Task: estimate the DFT (r2SCAN) result for CoPtGeAs (P3m1).
Answer: average Bader volume of Co 11.0 Å^3, average Bader volume of Pt 19.3 Å^3, average Bader volume of Ge 14.2 Å^3 and average Bader volume of As 16.4 Å^3

Q: What does DFT (r2SCAN) give for KMgCl<sub>2</sub>F (P4/mmm, no. 123)?
A: The average Bader volume of K is 19.8 Å^3, the average Bader volume of Mg is 5.2 Å^3, the average Bader volume of Cl is 29.9 Å^3 and the average Bader volume of F is 16.4 Å^3.

Q: What does DFT (r2SCAN) give for Rh4In3Sn (I4/mmm)?
A: The average Bader volume of Rh is 17.9 Å^3, the average Bader volume of In is 15.0 Å^3 and the average Bader volume of Sn is 15.7 Å^3.

Task: estimate the DFT (r2SCAN) result for ThP<sub>2</sub> (Pnma, no. 62).
Answer: average Bader volume of Th 20.6 Å^3 and average Bader volume of P 22.7 Å^3

Q: What does DFT (r2SCAN) give for Sc<sub>2</sub>MgHfN (P4/mmm, no. 123)?
A: The average Bader volume of Sc is 14.3 Å^3, the average Bader volume of Mg is 10.6 Å^3, the average Bader volume of Hf is 36.2 Å^3 and the average Bader volume of N is 14.5 Å^3.

Task: estimate the r²SCAN+U result for NiRuF6 (R-3).
Answer: average Bader volume of Ni 8.6 Å^3, average Bader volume of Ru 10.4 Å^3 and average Bader volume of F 12.9 Å^3

Q: What does DFT (r2SCAN) give for BaRu<sub>3</sub>Ge<sub>6</sub> (Cmcm, no. 63)?
A: The average Bader volume of Ba is 27.1 Å^3, the average Bader volume of Ru is 17.4 Å^3 and the average Bader volume of Ge is 19.8 Å^3.

Q: What does r²SCAN+rVV10 give for Ga<sub>2</sub>SbTe<sub>4</sub> (P4/nnc, no. 126)?
A: The average Bader volume of Ga is 16.7 Å^3, the average Bader volume of Sb is 31.1 Å^3 and the average Bader volume of Te is 39.8 Å^3.

Task: estimate the r²SCAN+rVV10 result for neodymium diantimonide (Cmce, no. 64).
Answer: average Bader volume of Nd 21.3 Å^3 and average Bader volume of Sb 33.2 Å^3

Q: What does r²SCAN+U give for Zn<sub>3</sub>Cr<sub>3</sub>O<sub>8</sub> (R-3m, no. 166)?
A: The average Bader volume of Zn is 9.9 Å^3, the average Bader volume of Cr is 7.3 Å^3 and the average Bader volume of O is 11.7 Å^3.

Q: What does r²SCAN+rVV10 give for AgPuSe<sub>2</sub> (P-42<sub>1</sub>m, no. 113)?
A: The average Bader volume of Ag is 21.8 Å^3, the average Bader volume of Pu is 20.9 Å^3 and the average Bader volume of Se is 29.5 Å^3.

Task: estimate the r²SCAN+U result for Cs<sub>2</sub>InCrF<sub>6</sub> (Fm-3m, no. 225).
Answer: average Bader volume of Cs 33.8 Å^3, average Bader volume of In 24.5 Å^3, average Bader volume of Cr 7.5 Å^3 and average Bader volume of F 15.0 Å^3

Q: What does r²SCAN+rVV10 give for hydrogen iodide (C2/c, no. 15)?
A: The average Bader volume of H is 7.6 Å^3 and the average Bader volume of I is 47.8 Å^3.

Task: estimate the DFT (r2SCAN) result for YScAl<sub>6</sub> (P-6m2, no. 187).
Answer: average Bader volume of Y 15.9 Å^3, average Bader volume of Sc 12.4 Å^3 and average Bader volume of Al 19.9 Å^3

Task: estimate the DFT (r2SCAN) result for Y<sub>3</sub>CoGa<sub>3</sub> (C2/m, no. 12).
Answer: average Bader volume of Y 17.4 Å^3, average Bader volume of Co 19.1 Å^3 and average Bader volume of Ga 26.7 Å^3

Q: What does r²SCAN+rVV10 give for KTl<sub>2</sub>YCl<sub>6</sub> (P2<sub>1</sub>/c, no. 14)?
A: The average Bader volume of K is 20.6 Å^3, the average Bader volume of Tl is 31.8 Å^3, the average Bader volume of Y is 13.8 Å^3 and the average Bader volume of Cl is 33.9 Å^3.

Task: estimate the r²SCAN+rVV10 result for LiSc(IO<sub>3</sub>)<sub>4</sub> (P-1, no. 2).
Answer: average Bader volume of Li 3.2 Å^3, average Bader volume of Sc 8.3 Å^3, average Bader volume of I 16.1 Å^3 and average Bader volume of O 15.6 Å^3

Q: What does DFT (r2SCAN) give for Ba<sub>6</sub>Ag<sub>5</sub>Zn (Cmmm, no. 65)?
A: The average Bader volume of Ba is 30.4 Å^3, the average Bader volume of Ag is 38.0 Å^3 and the average Bader volume of Zn is 35.9 Å^3.

Task: estimate the DFT (r2SCAN) result for V<sub>5</sub>W<sub>2</sub>Ir (I4/mmm, no. 139).
Answer: average Bader volume of V 10.5 Å^3, average Bader volume of W 18.6 Å^3 and average Bader volume of Ir 21.4 Å^3

Task: estimate the DFT (r2SCAN) result for Ni2IrZn (Cm).
Answer: average Bader volume of Ni 10.8 Å^3, average Bader volume of Ir 16.5 Å^3 and average Bader volume of Zn 10.5 Å^3

Task: estimate the DFT (r2SCAN) result for La<sub>2</sub>RhAl<sub>7</sub> (P-4m2, no. 115).
Answer: average Bader volume of La 23.2 Å^3, average Bader volume of Rh 28.8 Å^3 and average Bader volume of Al 18.4 Å^3

Q: What does r²SCAN+rVV10 give for IrTe<sub>2</sub>Br (R3m, no. 160)?
A: The average Bader volume of Ir is 21.1 Å^3, the average Bader volume of Te is 29.4 Å^3 and the average Bader volume of Br is 40.0 Å^3.

Q: What does r²SCAN+rVV10 give for NaCdInBr<sub>4</sub> (P2<sub>1</sub>/m, no. 11)?
A: The average Bader volume of Na is 10.5 Å^3, the average Bader volume of Cd is 19.9 Å^3, the average Bader volume of In is 30.9 Å^3 and the average Bader volume of Br is 39.8 Å^3.

Q: What does DFT (r2SCAN) give for Y3Co2Ga4 (C2/m)?
A: The average Bader volume of Y is 16.3 Å^3, the average Bader volume of Co is 17.7 Å^3 and the average Bader volume of Ga is 22.8 Å^3.